Computed values

BGeLiO4 (I-4, No. 82), Al_Ge by HSE06 → transition level ε(+/0) measured from the VBM 0.20 eV, transition level ε(+/0) measured down from the CBM 6.59 eV, transition level ε(0/−) measured from the VBM 1.41 eV, transition level ε(0/−) measured down from the CBM 5.37 eV
Bi2O6ZnZr (R3, No. 146), N_O, site 9b at 0.1 0.73 0.28 by DD-RSH-CAM → transition level ε(+/0) measured from the VBM 1.29 eV, transition level ε(+/0) measured down from the CBM 3.55 eV, transition level ε(0/−) measured from the VBM 1.90 eV, transition level ε(0/−) measured down from the CBM 2.94 eV
Mg3Te4Zn (P-43m, No. 215), N_Te by r2SCAN+rVV10 with HSE06 band edges (remark: further charges may be stable) → zero-phonon line for electron capture in charge state 0 2.42 eV
BaC2O4 (P-1, No. 2), (-112) slab, 2 O (out of BaO2) termination above Ba (out of BaO2) and O, from the bulk band edges by HSE06 → electron affinity χ 2.86 eV